| Formula | Symmetry | Theory | Result |
|---|---|---|---|
| Ga4AlP5 | I-4m2 | r2SCAN meta-GGA | cell volume per atom 20.3 Å3/atom |
| Ta4P5 | I4/m, #87 | SevenNet-l3i5 (machine-learned potential) | c44 27.76 GPa; νH 0.367; longitudinal sound speed in the polycrystalline material 4.321 km/s; polycrystalline shear wave velocity 1.979 km/s; Debye temperature from elastic wave velocities 255.7 K |